With r2SCAN, we obtain for lanthanum rhodium antimonide (La₃Rh₄Sb₄) (Immm, no. 71) an average partial charge on lanthanum by Bader partitioning of 1.58 e, an average partial charge on rhodium by Bader partitioning of -0.83 e and an average partial charge on antimony by Bader partitioning of -0.35 e.
Calculations on CaMn2B6 (Immm) with r2SCAN yield an average partial charge on calcium by Bader partitioning of 1.38 e, an average partial charge on manganese by Bader partitioning of 0.78 e and an average partial charge on boron by Bader partitioning of -0.49 e.
Calculations on Cr₂SeS₂ (Immm, no. 71) with r2SCAN yield an average partial charge on chromium by Bader partitioning of 1.37 e, an average partial charge on selenium by Bader partitioning of -0.94 e and an average partial charge on sulfur by Bader partitioning of -0.90 e.
Calculations on LMP (Cmcm, no. 63) with r2SCAN+U yield an average partial charge on lithium by Bader partitioning of 0.91 e, an average partial charge on manganese by Bader partitioning of 1.60 e, an average partial charge on phosphorus by Bader partitioning of 3.86 e and an average partial charge on oxygen by Bader partitioning of -1.59 e.
With r2SCAN+rVV10, we obtain for C₁₂H₈MnN₈ (P2₁, no. 4) an average partial charge on manganese by Bader partitioning of 1.54 e, an average partial charge on carbon by Bader partitioning of 0.34 e, an average partial charge on nitrogen by Bader partitioning of -0.79 e and an average partial charge on hydrogen by Bader partitioning of 0.09 e.
Calculations on Lu3Ni8Al (P63/mmc) with r2SCAN yield an average partial charge on lutetium by Bader partitioning of 1.51 e, an average partial charge on nickel by Bader partitioning of -0.76 e and an average partial charge on aluminum by Bader partitioning of 1.52 e.
Calculations on Mg4Rh (Pbam) with r2SCAN yield an average partial charge on magnesium by Bader partitioning of 1.25 e and an average partial charge on rhodium by Bader partitioning of -5.01 e.
Calculations on UAt₄ (C2/m, no. 12) with r2SCAN+rVV10 yield an average partial charge on uranium by Bader partitioning of 1.83 e and an average partial charge on astatine by Bader partitioning of -0.46 e.